{"compound": "clean (100) surface of TiN", "system": "reaction Mo(CO)6 → Mo(CO)5* + CO* at a full inhibitor layer of benzenethiol (bound by PhSH → C6H5S* + ½ H2; 2.8 per nm²), less one molecule per cell,, 1.78 nm² cell, gas at 10 Pa", "method": "transition-state theory on rev-vdW-DF2//r2SCAN+rVV10", "remark": "not checked against measurements; the inhibitors move aside, over an unknown barrier; with estimated vibrations", "log10 of the reverse rate constant in s⁻¹ at 250 °C": 5.1}
{"compound": "clean (110) surface of tungsten", "system": "reaction 2 SiC4H11O3* → SiC4H10O3* + C4H10 + SiH2O3* at a full inhibitor layer of butyltrihydroxysilane (bound by Si(nBu)(OH)3 → SiC4H11O3* + ½ H2; 5.4 per nm²), 1.48 nm² cell", "method": "transition-state theory on rev-vdW-DF2//r2SCAN+rVV10", "remark": "r2SCAN+rVV10 missed its lab check on layers' densities and losses; other bonds change too; the products may lie far above their lowest places; with estimated vibrations", "log10 of the reverse rate constant in s⁻¹ at 250 °C": -11.0}
{"compound": "clean (110) surface of molybdenum", "system": "reaction MoCl5 → MoCl4* + Cl* at a full inhibitor layer of butyltrihydroxysilane (bound by Si(nBu)(OH)3 → SiC4H11O3* + ½ H2; 5.2 per nm²), less one molecule per cell,, 1.54 nm² cell, gas at 10 Pa", "method": "transition-state theory on rev-vdW-DF2//r2SCAN+rVV10", "remark": "not checked against measurements; each molecule is taken to wait as the bound ion; from a constrained structure, not a true saddle; the reference layer relaxed to a lower form; the top is only an upper limit; the top may be a constrained point on the way into the layer; with estimated vibrations", "log10 of the reverse rate constant in s⁻¹ at 400 °C": 6.0}
{"compound": "amorphous Al2O3 with 7.2×10¹⁴ OH/cm²", "system": "reaction O-H* + MoCl5 → O-MoCl4* + HCl at a full inhibitor layer of FC6H4NH2 (bound by FC6H4NH2 + OH* → C6H5NF* + H2O; 3.6 per nm²), less one molecule per cell,, 1.11 nm² cell, gas at 10 Pa", "method": "transition-state theory on HSE06-D3(BJ)//r2SCAN+rVV10", "remark": "not checked against measurements; one patch of a glass that a learned potential made; other bonds change too; the slab has a lower form; with estimated vibrations", "log10 of the reverse rate constant in s⁻¹ at 400 °C": 11.4}
{"compound": "clean (0001) surface of ruthenium", "system": "reaction RuO4 → RuO3* + O* at a full inhibitor layer of butanethiol (bound by BuSH → C4H9S* + ½ H2; 5.7 per nm²), 1.57 nm² cell, gas at 10 Pa", "method": "transition-state theory on r2SCAN+rVV10", "remark": "not checked against measurements; each molecule is taken to wait as the bound ion; from a constrained structure, not a true saddle; the inhibitors move aside, over an unknown barrier; the rate leaves out the wait in a deeper state, so may be far too fast; the top may be a constrained point on the way into the layer; with estimated vibrations", "log10 of the reverse rate constant in s⁻¹ at 250 °C": -20.6, "log10 of the reactive uptake coefficient at 250 °C": -6.4}
{"compound": "bare Cu(111)", "system": "reaction CCTBA → Co2(CO)5(C6H10)* + CO* (CCTBA = dicobalt hexacarbonyl tert-butylacetylene) at a full inhibitor layer of aniline (bound by aniline → C6H6N* + ½ H2; 5.4 per nm²), 1.48 nm² cell, gas at 10 Pa", "method": "transition-state theory on r2SCAN+rVV10", "remark": "not checked against measurements; a product has no bond to the surface, and might desorb; a structure isn't fully relaxed; a surface atom is drawn up, over an unknown barrier; from a constrained structure, not a true saddle; its electronic state is in doubt; with estimated vibrations", "log10 of the reverse rate constant in s⁻¹ at 250 °C": 12.3}
{"compound": "amorphous HfO2 with 6.7×10¹⁴ OH/cm²", "system": "reaction Hf(NEtMe)4 → HfC12H32N4(H)* (in which the surface's O-H bond parts, with what it took from the surface in brackets; Hf(NEtMe)4 = tetrakis(ethylmethylamido)hafnium) at a full inhibitor layer of trimethoxy(propyl)silane (bound by Si(nPr)(OMe)3 + H* → SiC5H13O2* + CH4O; 2.5 per nm²), 1.19 nm² cell, gas at 10 Pa", "method": "transition-state theory on HSE06-D3(BJ)//r2SCAN+rVV10", "remark": "not checked against measurements; an unconfirmed saddle; one patch of a glass that a learned potential made; other bonds change too; with estimated vibrations", "log10 of the reverse rate constant in s⁻¹ at 250 °C": 1.1}
{"compound": "bare NiSi(010), in the setting Pnma, whose b is the shortest axis", "system": "reaction MoO2Cl2 → MoOCl2* + O* at a full inhibitor layer of (dimethylamino)trimethylsilane (bound by SiMe3(NMe2) → SiC5H14N* + ½ H2; 0.9 per nm²), 1.13 nm² cell, gas at 10 Pa", "method": "transition-state theory on optB88-vdW//r2SCAN+rVV10", "remark": "not checked against measurements; from a constrained structure, not a true saddle; the slab has a lower form; with estimated vibrations", "log10 of the reverse rate constant in s⁻¹ at 400 °C": 11.4, "log10 of the forward rate per site in s⁻¹ at 400 °C, ignoring the reverse reaction": 4.2}
{"compound": "Si(100)-(2×1), with one H on each dimer atom, carrying the product of Mo(MeCp)(CO)2(NO) → Mo(MeCp)(CO)(NO)* + CO", "system": "reaction MoH(MeCp)(CO)(NO)* + H2 → MoH2(CO)(NO)* + MeCpH, 1.18 nm² cell, gas at 10 Pa", "method": "transition-state theory on HSE06-D3(BJ)//r2SCAN+rVV10", "remark": "not checked against measurements; a lower path may exist; other bonds change too", "log10 of the reverse rate constant in s⁻¹ at 250 °C": 12.6}
{"compound": "bare Ir(111)", "system": "reaction C4H9S* → C4H9* + S* at a full inhibitor layer of butanethiol (bound by BuSH → C4H9S* + ½ H2; 5.7 per nm²), 1.59 nm² cell", "method": "transition-state theory on r2SCAN+rVV10", "remark": "this method missed its lab check on layers' densities and losses; the products may lie far above their lowest places; with estimated vibrations", "log10 of the reverse rate constant in s⁻¹ at 250 °C": 7.7}
{"compound": "hydroxylated ZrO2(-111) in the monoclinic phase, with 4.5 bridging OH/nm²", "system": "reaction Ru(acac)2(CO)2 → Ru(acac)(CO)2* + acac* (Ru(acac)2(CO)2 = bis(acetylacetonato)dicarbonylruthenium), 1.33 nm² cell, gas at 10 Pa", "method": "transition-state theory on r2SCAN+rVV10", "remark": "this method missed its lab check on sticking probabilities; a higher saddle may lie on the way", "log10 of the reverse rate constant in s⁻¹ at 250 °C": -0.8}